First-principles data

| crystal | symmetry | method | mean Bader charge (Ti) [e] | mean Bader charge (Ta) [e] | mean Bader charge (O) [e] |
|---|---|---|---|---|---|
| TiTa₃O₆ (titanium tantalum oxide) | R3̄ | r²SCAN+U | 2.33 | 1.81 | -1.29 |